## bare (100) face of TiN, reaction [C2H5S]* + Mo(CO)6 → [C2H5S]Mo(CO)5* + CO at a full inhibitor layer of ethanethiol (bound by EtSH → C2H5S* + ½ H2; 5.0 per nm²), less one molecule per cell,, 1.78 nm² supercell, gas pressure 10 Pa
transition-state theory on rev-vdW-DF2//r2SCAN+rVV10 results
remark: not checked against measurements; with estimated vibrations
Arrhenius activation energy of the reaction from the adsorbed state at 250 °C: 0.98 eV
log10(k/s⁻¹) from the adsorbed state at 250 °C: 3.7
log10 of the reactive uptake coefficient at 250 °C: -11.3

## clean W(110) surface, reaction HfCl4 → HfCl3* + Cl* at a full inhibitor layer of butanoic acid (bound by nPrCOOH → C4H7O* + O* + ½ H2; 4.0 per nm²), 1.48 nm² supercell, gas pressure 10 Pa
transition-state theory on optB88-vdW//r2SCAN+rVV10 results
remark: not checked against measurements; a lower path may exist; from a constrained structure, not a true saddle; the inhibitors move aside, over an unknown barrier; the top may be a constrained point on the way into the layer; with estimated vibrations
Arrhenius activation energy of the reaction from the adsorbed state at 250 °C: 0.47 eV

## amorphous WO3 with 4.1 OH per nm² (a model of tungsten's native oxide), carrying the product of O-H* + Ru(EtCp)(NC4H4) → O-Ru(EtCp)* + pyrrole, reaction Ru(EtCp)* + H2 → RuH(EtCp)* + H* (with that H on an atom that held the fragment), 1.46 nm² supercell, gas pressure 10 Pa
transition-state theory on r2SCAN+rVV10 results
remark: not checked against measurements; includes a rearrangement of the surface; one patch of a glass that a learned potential made; the reference surface relaxed to a lower form
Arrhenius activation energy of the reaction from the adsorbed state at 250 °C: 1.31 eV
log10 of the forward prefactor in s⁻¹ at 250 °C, with the adsorbed state as the initial state: 13.1
log10(k/s⁻¹) from the adsorbed state at 250 °C: 0.4
log10(forward TOF / s⁻¹) at 250 °C, without the back reaction: -6.2

## wurtzite CoO(0001) with 5.7 bridging OH per nm² (a model of cobalt's native oxide), carrying the product of Ru(dmbd)(CO)3 → Ru(dmbd)(CO)2* + CO, reaction Ru(dmbd)(CO)2* + H2 → Ru(dmbd)(CO)2(H2) (which leaves the surface), 1.40 nm² supercell, gas pressure 10 Pa
transition-state theory on r2SCAN+rVV10 results
remark: not checked against measurements
Arrhenius activation energy of the reaction from the adsorbed state at 250 °C: 1.13 eV
log10 of the forward prefactor in s⁻¹ at 250 °C, with the adsorbed state as the initial state: 11.5
log10(k/s⁻¹) from the adsorbed state at 250 °C: 0.6
log10 of the reactive uptake coefficient at 250 °C: -12.4

## methylated amorphous SiO2 (a model of SiOCH), with 2.8 Si-CH3 and 1.4 OH per nm², reaction C2H3O2* + N2H4 → AcOH + NHNH2* at a full inhibitor layer of acetic acid (bound by AcOH + OH* → C2H3O2* + H2O; 0.7 per nm²), 1.45 nm² cell, gas at 10 Pa
transition-state theory on rev-vdW-DF2//r2SCAN+rVV10 results
remark: r2SCAN+rVV10 missed its lab check on layers' densities and losses; a higher saddle may lie on the way; one patch of a glass that a learned potential made; the slab may have a lower form
Arrhenius activation energy of the reaction from the adsorbed state at 250 °C: 0.65 eV
log10(k/s⁻¹) from the adsorbed state at 250 °C: 6.4
common logarithm of the rate coefficient for the reverse process (per second) at 250 °C: 10.0
log10 of the reactive uptake coefficient at 250 °C: -6.9

## a-HfO₂ slab with 6.7 surface OH per nm², reaction C5H9O2* + H2O → tBuCOOH + OH* at a full inhibitor layer of pivalic acid (bound by tBuCOOH + OH* → C5H9O2* + H2O; 3.3 per nm²), 1.19 nm² supercell, gas pressure 10 Pa
transition-state theory on HSE06-D3(BJ)//r2SCAN+rVV10 results
remark: r2SCAN+rVV10 missed its lab check on layers' densities and losses; a higher saddle may lie on the way; includes a rearrangement of the surface; one patch of a glass that a learned potential made
Arrhenius activation energy of the reaction from the adsorbed state at 250 °C: 0.97 eV
log10(k/s⁻¹) from the adsorbed state at 250 °C: 3.2

## bare NiSi(010), in the setting Pnma, whose b is the shortest axis, reaction Ru(dmbd)(CO)3 → C9H9O3Ru* + H* (by C-H scission; Ru(dmbd)(CO)3 = tricarbonyl(2,3-dimethylbutadiene)ruthenium), 1.13 nm² cell, gas at 10 Pa
transition-state theory on rev-vdW-DF2//r2SCAN+rVV10 results
remark: this method missed its lab check on sticking probabilities; a lower path may exist; a lower, reacted state exists; includes a rearrangement of the surface; the slab has a lower form
Arrhenius activation energy of the reaction from the adsorbed state at 250 °C: 1.16 eV
log10(k/s⁻¹) from the adsorbed state at 250 °C: 3.3

## clean Ru(0001) surface, reaction [C4H9S]* + TiBr4 → Br* + [C4H9S]TiBr3 at a full inhibitor layer of butanethiol (bound by BuSH → C4H9S* + ½ H2; 5.7 per nm²), less one molecule per cell,, 1.57 nm² supercell, gas pressure 10 Pa
transition-state theory on rev-vdW-DF2//r2SCAN+rVV10 results
remark: not checked against measurements; from a constrained structure, not a true saddle; the adsorbed precursor is ionized, so this holds only at about one per cell; the products lie above the transition state; the top may be a constrained point on the way into the layer; with estimated vibrations
Arrhenius activation energy of the reaction from the adsorbed state at 400 °C: 0.97 eV
log10(k/s⁻¹) from the adsorbed state at 400 °C: 5.6

## a-Si₃N₄ surface bearing 4.3 NH₂ groups and 4.3 NH groups per nm², reaction N-H* + MoCl5 → N-MoCl4* + HCl at a full inhibitor layer of phenol (bound by phenol → C6H5O* + H*; 1.7 per nm²), 1.16 nm² supercell, gas pressure 10 Pa
transition-state theory on optB88-vdW//r2SCAN+rVV10 results
remark: not checked against measurements; its edge-sharing tetrahedra may be unusually reactive; one patch of a glass that a learned potential made; the slab has a lower form; with estimated vibrations
Arrhenius activation energy of the reaction from the adsorbed state at 400 °C: 1.02 eV
log10(k/s⁻¹) from the adsorbed state at 400 °C: 5.6
common logarithm of the rate coefficient for the reverse process (per second) at 400 °C: 9.1
log10 of the reactive uptake coefficient at 400 °C: -1.1

## Si(100)-(2×1), with one H on each dimer atom, carrying the product of Ru(dmbd)(CO)3 → Ru(dmbd)(CO)2* + CO, reaction Ru(dmbd)(CO)2* + H2 → RuH(CO)2(dmbd·H)* (and then RuC8H12O2 leaves to the gas), 1.18 nm² supercell, gas pressure 10 Pa
transition-state theory on rev-vdW-DF2//r2SCAN+rVV10 results
remark: not checked against measurements; an approximate top, which may be no true saddle
Arrhenius activation energy of the reaction from the adsorbed state at 250 °C: 1.23 eV
log10(k/s⁻¹) from the adsorbed state at 250 °C: 0.8
common logarithm of the rate coefficient for the reverse process (per second) at 250 °C: 6.9
log10 of the reactive uptake coefficient at 250 °C: -11.9

## bare Cu(111), reaction Ru(EtCp)2 → C14H17Ru* + H* (by C-H scission; Ru(EtCp)2 = bis(ethylcyclopentadienyl)ruthenium) at a full inhibitor layer of 1,3-diisopropylimidazol-2-ylidene (bound by IiPr → IiPr*; 1.3 per nm²), 1.48 nm² cell, gas at 10 Pa
transition-state theory on r2SCAN+rVV10 results
remark: not checked against measurements; with estimated vibrations
Arrhenius activation energy of the reaction from the adsorbed state at 250 °C: 1.94 eV
log10 of the forward prefactor in s⁻¹ at 250 °C, with the adsorbed state as the initial state: 13.9
log10(k/s⁻¹) from the adsorbed state at 250 °C: -4.9
common logarithm of the rate coefficient for the reverse process (per second) at 250 °C: 6.3
log10 of the reactive uptake coefficient at 250 °C: -16.4

## bare C54-TiSi2(001), reaction C2H5O* + H2O → EtOH + OH* at a full inhibitor layer of ethanol (bound by EtOH → C2H5O* + H*; 5.1 per nm²), 1.57 nm² cell, gas at 10 Pa
transition-state theory on rev-vdW-DF2//r2SCAN+rVV10 results
remark: r2SCAN+rVV10 missed its lab check on layers' densities and losses; a barrierless path may exist; the reference surface relaxed to a lower form; the saddle may be that of another motion; the slab has a lower form; the surface rearranged as it relaxed
Arrhenius activation energy of the reaction from the adsorbed state at 250 °C: 0.16 eV
log10(k/s⁻¹) from the adsorbed state at 250 °C: 10.5
log10 of the reactive uptake coefficient at 250 °C: -4.5

## (2×1)-reconstructed Si₀.₅Ge₀.₅(100) with each dimer atom capped by one H, reaction Ge-H* + B2H6 → Ge-B2H5* + H2, 1.22 nm² supercell, gas pressure 10 Pa
transition-state theory on rev-vdW-DF2//r2SCAN+rVV10 results
remark: this method missed its lab check on sticking probabilities; one random arrangement of the alloy; other bonds change too
Arrhenius activation energy of the reaction from the adsorbed state at 250 °C: 1.19 eV
log10(k/s⁻¹) from the adsorbed state at 250 °C: 0.6
common logarithm of the rate coefficient for the reverse process (per second) at 250 °C: -1.2
log10 of the reactive uptake coefficient at 250 °C: -12.8

## amorphous MoO₃ with 4.1 × 10¹⁴ OH/cm² (model of Mo native oxide), reaction [C4H9O3P]H* + Ru(EtCp)2 → [C4H9O3P]Ru(EtCp)* + EtCpH (Ru(EtCp)2 = bis(ethylcyclopentadienyl)ruthenium) at a full inhibitor layer of butylphosphonic acid (bound by BuPO3H2 + OH* → PC4H10O3* + H2O; 3.4 per nm²), 1.46 nm² supercell, gas pressure 10 Pa
transition-state theory on rev-vdW-DF2//r2SCAN+rVV10 results
remark: not checked against measurements; its electronic state is in doubt; may be too low, as electrons probably enter the slab's coarsely sampled conduction band; one patch of a glass that a learned potential made; with estimated vibrations
Arrhenius activation energy of the reaction from the adsorbed state at 250 °C: 2.26 eV
log10(k/s⁻¹) from the adsorbed state at 250 °C: -7.9
log10(forward TOF / s⁻¹) at 250 °C, without the back reaction: -17.3

## disordered RuO₂ adlayer on Ru(0001) with surface OH coverage of 3.8 per nm² (model of native RuOx on Ru), reaction C6H6N* + H2 → aniline + H* at a full inhibitor layer of aniline (bound by aniline + OH* → C6H6N* + H2O; 3.8 per nm²), 1.57 nm² supercell, gas pressure 10 Pa
transition-state theory on r2SCAN+rVV10 results
remark: this method missed its lab check on layers' densities and losses; its electronic state is in doubt; one patch of a glass that a learned potential made
Arrhenius activation energy of the reaction from the adsorbed state at 250 °C: 0.44 eV
log10 of the forward prefactor in s⁻¹ at 250 °C, with the adsorbed state as the initial state: 10.5
log10(k/s⁻¹) from the adsorbed state at 250 °C: 6.3
common logarithm of the rate coefficient for the reverse process (per second) at 250 °C: -1.3
−k_B d ln k_des/d(1/T) of the gaseous product at 250 °C: 1.87 eV
log10 of the pre-exponential factor for product desorption in s⁻¹ at 250 °C: 18.3

## Cu2O(100) with 5.6 bridging OH per nm² (a model of copper's native oxide), carrying the product of MoCp2H2 → MoH(C5H5)2* + H*, reaction MoH(C5H5)2* + H2 → MoH2(C5H5)* + CpH, 1.43 nm² supercell, gas pressure 10 Pa
transition-state theory on optB88-vdW//r2SCAN+rVV10 results
remark: not checked against measurements
Arrhenius activation energy of the reaction from the adsorbed state at 250 °C: 1.99 eV
log10(k/s⁻¹) from the adsorbed state at 250 °C: -9.0
common logarithm of the rate coefficient for the reverse process (per second) at 250 °C: 1.1
−k_B d ln k_des/d(1/T) of the gaseous product at 250 °C: 0.92 eV
log10 of the desorption rate constant of the gaseous product in s⁻¹ at 250 °C: 9.3
log10 of the reactive uptake coefficient at 250 °C: -21.2

## hydroxylated hexagonal La₂O₃(0001) slab with a surface OH concentration of 10.0 nm⁻², reaction Ru(dmbd)(CO)3 → RuC9H10O3* (in which the surface's O-H bond parts; Ru(dmbd)(CO)3 = tricarbonyl(2,3-dimethylbutadiene)ruthenium), 1.20 nm² supercell, gas pressure 10 Pa
transition-state theory on rev-vdW-DF2//r2SCAN+rVV10 results
remark: this method missed its lab check on sticking probabilities; the slab has a lower form; the surface has many forms, and lower ones may exist
Arrhenius activation energy of the reaction from the adsorbed state at 250 °C: 0.53 eV
log10(k/s⁻¹) from the adsorbed state at 250 °C: 6.4
common logarithm of the rate coefficient for the reverse process (per second) at 250 °C: 5.0
log10(forward TOF / s⁻¹) at 250 °C, without the back reaction: -2.2

## bare a-Al₂O₃, reaction Ru(PhEt)(Et-chd) → Ru(PhEt)* + Et-chd (Ru(PhEt)(Et-chd) = (1-ethyl-1,4-cyclohexadiene)(ethylbenzene)ruthenium), 1.11 nm² supercell, gas pressure 10 Pa
transition-state theory on ωB97M-V//r2SCAN+rVV10 results
remark: r2SCAN+rVV10 missed its lab check on sticking probabilities; a higher saddle may lie on the way; a lower path may exist; crowded by its periodic images; includes a rearrangement of the surface; one patch of a glass that a learned potential made; the saddle may be that of another motion
Arrhenius activation energy of the reaction from the adsorbed state at 250 °C: 1.87 eV
log10(k/s⁻¹) from the adsorbed state at 250 °C: -2.3

## hydroxylated wurtzite ZnO(0001) (5.6 bridging OH/nm²), reaction O-H* + Hf(NMe2)4 → O-Hf(NMe2)3* + HNMe2 (Hf(NMe2)4 = tetrakis(dimethylamido)hafnium) at a full inhibitor layer of aniline (bound by aniline + OH* → C6H6N* + H2O; 4.9 per nm²), 1.44 nm² supercell, gas pressure 10 Pa
transition-state theory on optB88-vdW//r2SCAN+rVV10 results
remark: not checked against measurements; from a constrained structure, not a true saddle; the polar slab has an unscreened field; with estimated vibrations
Arrhenius activation energy of the reaction from the adsorbed state at 250 °C: 6.89 eV
log10(k/s⁻¹) from the adsorbed state at 250 °C: -58.8
log10 of the reactive uptake coefficient at 250 °C: -70.5

## (0001)-oriented 4H-SiC whose topmost Si atoms each carry one chemisorbed H, reaction Ru(tmm)(CO)3 → Ru(tmm)(CO)2* + CO (Ru(tmm)(CO)3 = tricarbonyl(trimethylenemethane)ruthenium), 0.98 nm² supercell, gas pressure 10 Pa
transition-state theory on optB88-vdW//r2SCAN+rVV10 results
remark: r2SCAN+rVV10 missed its lab check on sticking probabilities; on the hexagonally stacked one of this polytype's two terraces
Arrhenius activation energy of the reaction from the adsorbed state at 250 °C: 1.77 eV
log10(k/s⁻¹) from the adsorbed state at 250 °C: -3.0
common logarithm of the rate coefficient for the reverse process (per second) at 250 °C: 6.2
log10 of the reactive uptake coefficient at 250 °C: -16.4

## bare Rh(111), reaction HfCl4 → HfCl4* (between the inhibitors) at a full inhibitor layer of (dimethylamino)trimethylsilane (bound by SiMe3(NMe2) → SiC5H14N* + ½ H2; 2.0 per nm²), 0.99 nm² cell, gas at 10 Pa
transition-state theory on r2SCAN+rVV10 results
remark: not checked against measurements; from a constrained structure, not a true saddle; r2SCAN+rVV10's magnetism here may be an artefact; the inhibitors move aside, over an unknown barrier; the top may be a constrained point on the way into the layer; with estimated vibrations
Arrhenius activation energy of the reaction from the adsorbed state at 250 °C: 0.52 eV
log10 of the forward prefactor in s⁻¹ at 250 °C, with the adsorbed state as the initial state: 12.5
log10(k/s⁻¹) from the adsorbed state at 250 °C: 7.5
common logarithm of the rate coefficient for the reverse process (per second) at 250 °C: -3.3
log10 of the reactive uptake coefficient at 250 °C: -3.2